monoclinic lanthanum cobalt indium oxide La2CoInO6 [P2_1/c]; HSE; computed band gap: 3.79 eV
triclinic RbH2ICl8 [P-1]; HSE; computed band gap: 3.22 eV
Fe3B7O13Cl [R3c]; HSE; computed band gap: 4.13 eV
monoclinic Li2Ge3Br8 [C2/m]; HSE; computed band gap: 3.27 eV
monoclinic KFe3(HAsO4)2(AsO4)2 [C2/c]; HSE; computed band gap: 3.92 eV
monoclinic magnesium molybdenum telluride MgMo6Te6 [C2/m]; r2SCAN+rVV10; computed band gap: 0.00 eV
FrHTe [Amm2]; HSE; computed band gap: 1.18 eV
orthorhombic ordered Cs0.75Na0.25Ge [Cmcm]; HSE; computed band gap: 1.59 eV
tetragonal Nb-Fe-Al compound NbFe4Al3 [P4/mmm]; HSE; computed band gap: 0.00 eV
double perovskite Ca2AlTaO6; GW (G₀W₀@r2SCAN); computed band gap: 6.67 eV
monoclinic praseodymium scandium sulfide PrSc3S6 [P2_1/m]; HSE (remark: 4f levels left out); computed band gap: 1.43 eV
monoclinic Cd3PI2Cl [Pm]; HSE; computed band gap: 2.14 eV